DFT results

TaP (I41md, no. 109), (001) cleavage, NbAs structure, interlayer spacing of 1.90 Å at the cleavage plane before separation, one face Ta-terminated and the other P-terminated by PBEsol on rescaled r²SCAN geometries (remark: not checked against measurements; may be of another magnetic state) → unrelaxed work of separation (both surfaces combined) 5.57 J m-2, critical stress σc for rigid cleavage, estimated at the r²SCAN peak-stress opening 40.0 GPa
HfSi2 (Cmcm, no. 63), (110) cleavage, C49 structure, axes c < a < b, cut between atomic planes 0.70 Å apart, with Si outermost on both sides by r²SCAN+rVV10 on r²SCAN geometries (remark: not checked against measurements; r2SCAN probably overstates the clean faces' magnetism) → unrelaxed work of separation (both surfaces combined) 4.64 J m-2, critical stress σc for rigid cleavage, estimated at the r²SCAN peak-stress opening 27.2 GPa